crystal & space group & case & functional & C$_Q$(¹¹B) [MHz] & nuclear quadrupole coupling asymmetry η & spin-up minus spin-down electron count in the atom's Voronoi cell [electrons] & PAW-sphere p spin population of the atom [electrons] \\
\hline
h-BN & P6$_3$/mmc, #194 & oxygen–silicon defect pair ($\mathrm{O_{N}}$–$\mathrm{Si_{B}}$), at the measured lattice, charge +1, spin 1/2, about Cs symmetry, nucleus: B with 3 N at 1.44 to 1.45 Å, 3.21 Å from the atom with the most spin, mean of 2 alike & HSE & 3.70 & 0.05 & 0.006 & 0.001 \\